Simulation summary

Q: What does PBE give for Sr$_{2}$MnCrO$_{6}$ (P4/mmm)?
A: The volume is 11.4 Å³/atom.

Q: What does PET-OMat-S (machine-learned potential) give for cubic MnGa$_2$Si (Fm$\bar{3}$m) (remark: not the ground state)?
A: The volume is 16.4 Å³/atom.

Task: estimate the PBE result for monoclinic ordered InTe$_{0.125}$Se$_{0.125}$S$_{0.75}$ (Cm).
Answer: volume 27.8 Å³/atom

Q: What does LDA give for orthorhombic ordered Sc$_{0.5}$Ga$_{0.5}$N (Pmc2$_1$)?
A: The volume is 12.4 Å³/atom.

Task: estimate the PBE+D3(BJ) result for triclinic Re$_3$S$_4$Cl (P$\bar{1}$) (-3% biaxial strain in the (001) plane).
Answer: volume 19.4 Å³/atom

Task: estimate the PBEsol result for orthorhombic Al$_3$PAs$_2$ (Imm2) (-1.5% uniaxial strain along [010]).
Answer: volume 21.9 Å³/atom

Q: What does PBEsol give for tetragonal ordered In$_{0.5}$Al$_{0.5}$HfO$_3$ (P4/mmm)?
A: The volume is 13.1 Å³/atom.

Task: estimate the MEAM (force field) result for Co4Cu (Cm) (-2% uniaxial strain along [100]).
Answer: volume 11.2 Å³/atom

Q: What does r²SCAN give for rhombohedral GaInNAs (R3m) (+2.4% biaxial strain in the (0001) plane)?
A: The volume is 19.7 Å³/atom.

Task: estimate the GFN1-xTB (tight binding) result for trigonal SnSi$_2$Ge$_3$ (P3m1).
Answer: volume 24.6 Å³/atom

Q: What does CHGNet 0.3.0+D3(BJ) (machine-learned potential) give for CdI2-type HfSe$_2$ (-1% biaxial strain in the (0001) plane)?
A: The volume is 23.6 Å³/atom.

Q: What does WC give for SrHfO3 (P4/mbm)?
A: The volume is 13.6 Å³/atom.

Task: estimate the r²SCAN result for rhombohedral NaAsF$_6$.
Answer: volume 12.0 Å³/atom

Q: What does PET-OMat-S (machine-learned potential) give for ScTaO4 (P21/c)?
A: The volume is 12.0 Å³/atom.

Q: What does PET-OMat-S (machine-learned potential) give for C14 VBe$_2$?
A: The volume is 9.7 Å³/atom.

Q: What does PBE give for monoclinic ordered NiSi$_{0.25}$Ge$_{0.75}$ (Pm) (+2.4% biaxial strain in the (010) plane)?
A: The volume is 13.5 Å³/atom.